Simulation summary

- CuNbW₂Te₆ [Cmc2₁]: DFT-HSE06 computed least direct gap 0.68 eV
- ReMn₂B [Cmcm]: DFT-r2SCAN bulk modulus 202 GPa
- ordered Ta₀.₅Nb₀.₅Ge₀.₅Si₁.₅ [P4mm]: DFT-PBEsol density 8.05 g/cm³, energy above competing phases 95 meV/atom, states at Fermi level 0.28 per eV per atom
- ReRuB₂(11-22) slab [P-6m2]: DFT-r2SCAN surface energy 3.1 J/m²
- Pt₃Bi₂S₂ [I2₁3]: DFT-r2SCAN spin polarisation of the current, negative for the minority spin 0.00 %, lowest plasma frequency of any direction 3.02 eV, highest plasma frequency of any direction 3.02 eV, resistivity times mean free path 36.0 10⁻¹⁶ Ω m², resistivity times mean free path, along the best axis 36.0 10⁻¹⁶ Ω m², resistivity times mean free path, along the worst axis 36.0 10⁻¹⁶ Ω m²
- Sc3HfN4 [C2/m]: DFT-r2SCAN density 6.73 g/cm³, energy above competing phases -4 meV/atom, cohesive energy 6.88 eV/atom, states at Fermi level 0.15 per eV per atom
- Cr2Ti2O7 [P-1]: r²SCAN+U bulk modulus 202 GPa
- Sc2SbTe [P4/mmm], (110) surface: r²SCAN+rVV10 surface energy 0.6 J/m²
- ZnSc8Hf6N15 [R3m]: DFT-r2SCAN least plasma energy over polarisations 0.74 eV, ratio of the second-greatest to the greatest of the three principal plasma energies 1, share of sunlight that a flat surface absorbs 40 %, transmittance of daylight through a film 10 nm thick 93 %, plasmonic quality −ε1/ε2 at 633 nm 1.84, reflectance at 633 nm 59 %
- MgVO₂ [P4mm]: r²SCAN+U net magnetic moment 0.0 μB per atom
- HfTiSn2O6 [R-3]: DFT-r2SCAN density 7.09 g/cm³, cohesive energy 5.95 eV/atom
- Rb₃CuO₂ [P2₁/c]: r²SCAN+U bulk modulus 29 GPa
- Sc₂VMoC₄(10-10) slab [P6₃/mmc]: DFT-PBEsol surface energy 2.2 J/m²
- CsGaSi7Te12 [P1]: DFT-PBEsol shear modulus 3 GPa, Young's modulus 7 GPa
- Mo₃C₂ [Fddd]: DFT-r2SCAN spread of the superconducting gap over the Fermi surface in r2SCAN 27 %, coherence length without defects in r2SCAN 13 nm, London penetration depth without defects in r2SCAN 74 nm, product of λ and the phonons' mean square energy in r2SCAN 935 meV², logarithmic mean energy of the phonons that couple in r2SCAN 19.0 meV
- ordered AgInSe₀.₅S₁.₅ [C2]: r²SCAN+rVV10 largest acousto-optic figure of merit for longitudinal sound 21.90 10⁻¹⁵ s³/kg, largest Brillouin figure n⁷p²/ρv 401 10⁻⁹ m² s/kg, change of the mean refractive index with pressure -0.53 10⁻³ per GPa, largest stress-optic coefficient 63.24 per TPa
- Tl₂Sr₂Pb₂Mg₃Ge₄Se₁₆ [I-42d], temperature: 300: DFT-r2SCAN lattice thermal conductivity in its best direction at 300 K by the Boltzmann equation in r2SCAN 0.35 W/(m K), mean lattice thermal conductivity with one isotope of each element at 300 K by the Boltzmann equation in r2SCAN 0.35 W/(m K), share of the heat-carrying phonons' scattering that is by four-phonon collisions at 300 K by the Boltzmann equation in r2SCAN 16.8 %, free path beyond which half of the heat is carried at 300 K by the Boltzmann equation in r2SCAN 30.3 nm, lattice thermal conductivity along a at 300 K by the Boltzmann equation in r2SCAN 0.35 W/(m K), lattice thermal conductivity along b at 300 K by the Boltzmann equation in r2SCAN 0.35 W/(m K)
- Rb₂SnTe₄ [Pnma]: DD-RSH-CAM with spin-orbit coupling computed band gap 1.3 eV
- Cu2ZnGaSi2P3S3 [P31], (10-11) surface: r²SCAN+rVV10 surface energy 1.1 J/m²
- beta-potassium silanide: DFT-r2SCAN shear modulus 10 GPa, Young's modulus 23 GPa
- Zr₄In₂N [I4₁/amd]: DFT-r2SCAN volume 20 Å³ per atom
- LiTiPdIn [F-43m], temperature: 600, bands: hse06, carriers: holes, doping: 19: strained cells' levels (r²SCAN, without spin-orbit coupling) holes' deformation potential 0.6 eV
- Ba3Sn3Si2O13 [P-62m]: DFT-HSE06 computed least direct gap 4.04 eV
- NaSbO₃ (sodium antimonate) [Cmcm]: DFT-r2SCAN net magnetic moment 0.0 μB per atom
- CdGa12P12S [R3]: r²SCANh computed band gap 2.4 eV
- MnTi₂O₆ [Pnnm]: DFT-r2SCAN density 4.54 g/cm³, energy above competing phases 16 meV/atom, cohesive energy 6.15 eV/atom
- ScTi₂B₂N₂ [P-6m2]: DFT-r2SCAN volume 10 Å³ per atom
- MgSnO₂F₂ [Pmma]: DFT-r2SCAN shear modulus 71 GPa, Young's modulus 182 GPa
- Mn₂In₂O₇ [Fd-3m], temperature: 300, grain: 50: Boltzmann equation in PET-OMat, on a structure that the potential relaxed and DFT didn't mean lattice thermal conductivity in grains of 50 nm at 300 K by the Boltzmann equation in a learned potential 2.48 W/(m K)
- BeSi₇B₅₅As₇(100) slab [P1]: r²SCAN+rVV10 surface energy 2.8 J/m²
- α-Hg2MoO4 [C2/c]: DFT-HSE06 computed band gap 2.5 eV
- Li₆CaSn₂Bi [Immm]: DFT-r2SCAN formation energy -0.4 eV per atom